interstitial H in amorphous In-Sn-Zn oxide (In:Sn:Zn = 3:1:2), 145-atom sample no. 2
functional: HSE06 (relaxed in HSE06) + transition-state theory with r2SCAN prefactors
remark: a learned potential made the glass; the activation energy is too high, to judge by measurements on In-Ga-Zn oxides
E_a of defect diffusion in charge state +1, 100–400 °C: 0.96 eV
log10 D_0 (cm²/s), q = +1, 100–400 °C: -2.2

V_O in a-In2O3, 180-atom sample no. 2
functional: r2SCAN + transition-state theory
remark: a learned potential made the glass; not checked against measurements; corrected for the glass's own relaxation
E_a of defect diffusion in charge state +2, 100–400 °C: 1.38 eV
log10 D_0 (cm²/s), q = +2, 100–400 °C: -1.0

interstitial H in a non-crystalline In-Ga-Mg mixed oxide (In:Ga:Mg = 1:1:1 by moles of metal), 154-atom sample no. 1
functional: r2SCAN + transition-state theory
remark: a learned potential made the glass; the activation energy is too high, to judge by measurements on In-Ga-Zn oxides; corrected for the glass's own relaxation
E_a of defect diffusion in charge state +1, 100–400 °C: 1.11 eV
log10 D_0 (cm²/s), q = +1, 100–400 °C: -1.7

interstitial H in a non-crystalline In-W-Zn mixed oxide (In:W:Zn = 3:1:2 by moles of metal), 155-atom sample no. 2
functional: HSE06 (relaxed in HSE06) + transition-state theory with r2SCAN prefactors
remark: a learned potential made the glass; the activation energy is too high, to judge by measurements on In-Ga-Zn oxides
E_a of defect diffusion in charge state +1, 100–400 °C: 1.01 eV
log10 D_0 (cm²/s), q = +1, 100–400 °C: -2.1